Calculated properties

## α-Al2O3 in R-3c, N on O's site, net spin 0 μB at charge +3 and 1 μB at charge +2
HISS results
remark: it has rearranged away from the named sites
configuration-coordinate difference ΔQ between the q = +3 and q = +2 equilibrium geometries: 3.57 amu^½ Å
largest atomic displacement between the +3 and +2 charge states: 0.55 Å

## wurtzite GaN in P6₃mc, #186, Li_Ga–Mg_Ga center, net spin 1 μB at charge 0 and 2 μB at charge -1, in a metastable form at charge 0
DD-r2SCAN results
remark: may be a broken-symmetry spin state
configuration-coordinate difference ΔQ between the q = 0 and q = -1 equilibrium geometries: 1.85 amu^½ Å
largest atomic displacement between the 0 and -1 charge states: 0.19 Å

## diamond cubic Si, C_Si–Clᵢ center, net spin 1 μB at charge 0 and 0 μB at charge -1, in a metastable form at charge -1
DD-r2SCAN results
remark: one charge would lose its carrier to a band
configuration-coordinate difference ΔQ between the q = 0 and q = -1 equilibrium geometries: 1.12 amu^½ Å
largest atomic displacement between the 0 and -1 charge states: 0.16 Å

## baddeleyite-type HfO₂, C_O–La_Hf center, on the O site with 4 Hf neighbours at a mean 2.20 Å, net spin 1 μB at charge -2 and 0 μB at charge -3, in a metastable form at charge -3
DD-r2SCAN results
remark: the pair isn't bound at some charges
configuration-coordinate difference ΔQ between the q = -2 and q = -3 equilibrium geometries: 2.84 amu^½ Å
largest atomic displacement between the -2 and -3 charge states: 0.11 Å

## rutile TiO₂, Pd_Ti, net spin 1 μB at charge -1 and 2 μB at charge -2
HISS results
remark: depends on the cell's size
configuration-coordinate difference ΔQ between the q = -1 and q = -2 equilibrium geometries: 1.77 amu^½ Å
largest atomic displacement between the -1 and -2 charge states: 0.15 Å

## 4H-SiC in P63mc, vacancy of Si next to interstitial H, on the quasi-cubic site of Si, net spin 1 μB at charge -2 and 0 μB at charge -3
DD-r2SCAN results
configuration-coordinate difference ΔQ between the q = -2 and q = -3 equilibrium geometries: 0.77 amu^½ Å
largest atomic displacement between the -2 and -3 charge states: 0.07 Å

## alpha-quartz SiO2 in P3221, F on O's site next to a vacancy of O, net spin 1 μB at charge 0 and 0 μB at charge -1, in a metastable form at charge 0
HSE06 results
remark: it has rearranged away from the named sites
configuration-coordinate difference ΔQ between the q = 0 and q = -1 equilibrium geometries: 7.34 amu^½ Å
largest atomic displacement between the 0 and -1 charge states: 0.75 Å